Computed values

magnesium silver titanium sulfide MgAg₂TiS₄ (I-42m) by GGA-PBEsol => bulk modulus 66 GPa
La2PtCu (Amm2) by MACE-MPA-0 (machine-learned potential) => bulk modulus 57 GPa
intermetallic Ta₄RhCu (Cmmm) by MACE-MPA-0 (machine-learned potential) => bulk modulus 198 GPa
intermetallic RuPt (P4/nmm) by GGA-PBEsol => bulk modulus 313 GPa
CaAg2SiS4 (I-42m) by GGA-PBEsol => bulk modulus 58 GPa
AgCuCdSiS4 (I-4) by MACE-MPA-0 (machine-learned potential) => bulk modulus 61 GPa
MnTiBaSb₂O (Pmmm) by GGA-PBEsol => bulk modulus 68 GPa
CsO₄Br (F-43m) by SevenNet-l3i5 (machine-learned potential) => bulk modulus 9 GPa
Zn₃S₂Te (P3m1) by Stillinger-Weber (force field) => bulk modulus 106 GPa
intermetallic Hf₆Mn₃Ni₂Ir (Immm) by MACE-MPA-0 (machine-learned potential) => bulk modulus 149 GPa
platinum nickel germanide PtNi₂Ge₄ (R-3m) by HSE => bulk modulus 143 GPa
intermetallic Lu₂Mn₃NiGa₄ (C222) by MACE-MPA-0 (machine-learned potential) (remark: not the ground state) => bulk modulus 87 GPa